Calculated properties

compound	case	method	remark	absolute difference in E_vac between the top and bottom surfaces [eV]
free-standing HfO2 slab (parent phase: polar orthorhombic Pca21, orientation: (010), cation layers: 6)	c as the polar axis, uptake of 4 H2O per surface in a 26 Å² cell	r²SCAN on r²SCAN+rVV10 geometries	not checked against measurements; some molecules are loosely bound and turn easily; sensitive to the arrangement of H	0.00
slab model of the monoclinic Hf0.5Zr0.5O2 (-111) surface (P21/c, free-standing, 5 cation layers)	alternating Hf/Zr layers, coverage of 1 H2O per 44 Å² surface cell on each side	LDA on r²SCAN+rVV10 geometries	not checked against measurements; sensitive to the arrangement of H	0.53
a free-standing (011) film of 8 cation layers cut from monoclinic (P21/c) ZrO2	with 3 HF taken up on each face per 38 Å² cell	r²SCAN on r²SCAN+rVV10 geometries	not checked against measurements; sensitive to the arrangement of H	0.00